crystal  system  functional  Si-H Wiberg bond order (bond to the leaving group)  IAO charge on the central Si atom [e]  q_IAO(leaving H) [e]  new-bond Si–O Wiberg index
intermediate in the aqueous oxidation of the Si-H bond of Si-H at a corner of a ten-atom cage cut from silicon and capped with H, as on a (111) face (a cluster model of silicon) by H2O2 with F⁻  3 further explicit waters, etchant at 1 mol/L, its parts already together, multistep oxidation; at this point: adduct  ωB97M-V/SMD//B3LYP-D4  0.89  0.42  -0.15  0.39